Computed values

Crystal	Space group	Theory	Remark	Result
C$_{10}$H$_{12}$CuN$_{8}$S$_{2}$	#14	r2SCAN+rVV10	-	energy of formation 0.01 eV per atom
Ca2 P1 Pd2 Pt4	#139	r2SCAN meta-GGA	elastically unstable	elastic constant (C11) 114 GPa; elastic constant (C12) 221 GPa; elastic constant (C13) 114 GPa; elastic constant (C33) 191 GPa; elastic constant (C44) -23.5 GPa; elastic constant (C66) 33.8 GPa
CoGeTeO6	P-31c	r2SCAN+U	-	gap slope with pressure 6.1 meV/GPa; calculated gap slope with log volume -0.88 eV; calculated least direct gap slope with log volume -0.35 eV; log moment slope with log volume 0.01; hydrostatic bulk modulus 143 GPa
CaPt(PO4)2	P-3	r2SCAN meta-GGA	-	bulk over shear modulus 1.97; longitudinal sound speed 4.92 km/s; transverse sound speed 2.71 km/s; mean sound speed 3.02 km/s; Debye temperature 398 K; minimum lattice thermal conductivity 1.1 W/(m K)
Hf1 Ir1 Mn1 Ti1	#216	r2SCAN meta-GGA	-	states at the Fermi level 0.17 per eV per atom
La1 Mo1 O6 Sr2	#14	r2SCAN+U shifted to the HSE06 gap	-	refractive index at 589 nm (at 27° from c) 2.18; refractive index at 589 nm (at 20° from b) 2.22; refractive index at 589 nm (at 53° from a) 2.26
Co1 Ga5 Zr3	#189	r2SCAN meta-GGA	-	permittivity at 633 nm (ε1) 6.3; permittivity at 633 nm (ε2) 30
B2 F10 H1 Y1	#11	r2SCAN meta-GGA	-	electrons per atom (filled shells, Y 4d) 0.9; band centre from the valence band top (filled shells, Y 4d) -2.93 eV; electrons per atom (filled shells, B 2p) 0.8; band centre from the valence band top (filled shells, B 2p) -4.65 eV; electrons per atom (filled shells, H 1s) 0.3; band centre from the valence band top (filled shells, H 1s) -5.79 eV
Ir3 Si1	#140	r2SCAN meta-GGA	-	resistivity times mean free path along worst axis 20.0 ×10⁻¹⁶ Ω m²
Hf2 Se6 V1	#12	r2SCAN+rVV10	-	site moments (V) 1.39 μB
Cu1 P1 Zr1	#129	r2SCAN meta-GGA	-	volume 14.9 Å³ per atom
Ag1 Bi1 O2	#11	r2SCAN+rVV10	-	bulk over shear modulus 2.93; longitudinal sound speed 2.79 km/s; transverse sound speed 1.35 km/s; mean sound speed 1.52 km/s; Debye temperature 176 K; minimum lattice thermal conductivity 0.47 W/(m K)
Ba1 Cd2 F8 Pb1	#119	r2SCAN meta-GGA	-	electrons per atom (filled shells, Cd 4d) 10; band centre from the valence band top (filled shells, Cd 4d) -6.04 eV; electrons per atom (filled shells, F 2p) 5.7; band centre from the valence band top (filled shells, F 2p) -2.57 eV
Fe1 Pt3 V12	#47	r2SCAN meta-GGA	-	volume 13.4 Å³ per atom
CsLiCeCl5	C2/c	r2SCAN+U	-	band centre from the valence band top (filled shells, Cl 3p) -2.81 eV
Ba3Au3Zn8	Immm	r2SCAN meta-GGA	-	electrons per atom (filled shells, Ba 5p) 6.0; band centre from the Fermi level (filled shells, Ba 5p) -14.18 eV; electrons per atom (filled shells, Au 5d) 9.8; band centre from the Fermi level (filled shells, Au 5d) -4.84 eV; electrons per atom (filled shells, Zn 3d) 10; band centre from the Fermi level (filled shells, Zn 3d) -7.48 eV